Simulation summary

Q: What does DFT-PBEsol give for SrYSe₂F in P4/nmm?
A: The energy of formation is -2.50 eV per atom.

Task: estimate the DFT (r2SCAN) result for KSrBr₃ in Cmcm.
Answer: energy of formation -2.36 eV per atom

Q: What does hybrid DFT (HSE06) give for Li₂ZnSiS₄ in I-4?
A: The energy of formation is -1.15 eV per atom.

Q: What does DFT-PBEsol give for MnCrAl₂B₂ in C2/m?
A: The energy of formation is -0.40 eV per atom.

Task: estimate the hybrid DFT (HSE06) result for CuAg₃Zn₂Si₂S₈ in P1.
Answer: energy of formation -0.61 eV per atom

Q: What does DFT-PBEsol give for LaAu₄AgGa₂ in R-3m?
A: The energy of formation is -0.39 eV per atom.

Task: estimate the hybrid DFT (HSE06) result for Mg₃Hf₂TiPd₆ in Cmmm.
Answer: energy of formation -0.79 eV per atom

Q: What does DFT-PBEsol give for CsLiSeO₄ in F-43m?
A: The energy of formation is -1.48 eV per atom.

Q: What does DFT-PBEsol give for CaCuBi in P6₃mc?
A: The energy of formation is -0.50 eV per atom.

Task: estimate the PET-OMAD-S+D3(BJ) (machine-learned potential) result for KCaBrI₂ in P2₁/m (remark: doubtful: it relaxed to a cell whose proportions differ from the given one's by over 8%).
Answer: energy of formation -1.97 eV per atom

Task: estimate the MS-PBEl result for Ni₂BiSbAsP in P2₁ (remark: doubtful: it includes the strain energy of another functional's geometry).
Answer: energy of formation -0.15 eV per atom

Task: estimate the DFT (r2SCAN) result for Zn₄Ge₄TeSe₃ in P3m1.
Answer: energy of formation 0.03 eV per atom